At the r2SCAN+rVV10+SOC level, a neutral vacant nitrogen site (site 1 of 3) in Hf5TiC3N3 (P3m1, No. 156) (supercell of 36 atoms) shows a density of states within about 0.4 eV of the Fermi level of 0.252 states/eV per atom.

According to LDA, a gold-for-ruthenium substitution in MnRu2As (Fm-3m, No. 225) (1 of 16 replaced) has a density of states within about 0.4 eV of the Fermi level of 0.758 states/eV per atom, a spin polarisation near the Fermi level of 38.70 %, a net spin moment of the cell of 29.55 μB and a largest spin moment on one atom of 3.237 μB.

At the LDA level, a nitrogen-for-oxygen substitution in Sc3ZnO (P6_3/m, No. 176) (1 of 6 replaced) shows a density of states within about 0.4 eV of the Fermi level of 0.844 states/eV per atom.

At the GGA-PBEsol level, Zr substituting for Nb in Nb4Mo5 (I4/mmm) (1 in 12) shows a density of states within about 0.4 eV of the Fermi level of 0.622 states/eV per atom.

At the HSE level, C substituting for N (next to 1 Al) in Ga2AlNAs2 (P3m1) (12.5% C) shows a density of states within about 0.4 eV of the Fermi level of 0.078 states/eV per atom.

According to MS-PBEl, FeCoAl2 (P4/mmm, No. 123) has a density of states within about 0.4 eV of the Fermi level of 0.795 states/eV per atom, a spin polarisation near the Fermi level of -4.94 % and a largest spin moment on one atom of 0.054 μB.

According to r²SCAN, a neutral vacant zinc site in MgLaZnIn2 (I-4m2, No. 119) (supercell of 25 atoms) has a density of states within about 0.4 eV of the Fermi level of 0.417 states/eV per atom.

According to r²SCAN, NbPdGe (Pnma, No. 62) has a density of states within about 0.4 eV of the Fermi level of 0.542 states/eV per atom, a shear modulus (Hill average) of 65.61 GPa, a Young's modulus (Hill average) of 176.3 GPa, a Poisson's ratio (Hill average) of 0.343, a longitudinal speed of sound in a polycrystal of 5.384 km/s and a transverse speed of sound in a polycrystal of 2.629 km/s.

According to optB88-vdW, MgLaPt4Al2 (R-3m, No. 166) has a density of states within about 0.4 eV of the Fermi level of 0.369 states/eV per atom.

At the GGA-PBEsol level, Pb2Si7C (Cm, No. 8) shows a density of states within about 0.4 eV of the Fermi level of 0.178 states/eV per atom.

At the r²SCAN level, Nb2VCN2 (P3m1, No. 156) shows a density of states within about 0.4 eV of the Fermi level of 0.416 states/eV per atom.

At the r2SCAN+D3(BJ) level, Ti4ZnInN2 (P-6m2) shows a density of states within about 0.4 eV of the Fermi level of 0.436 states/eV per atom.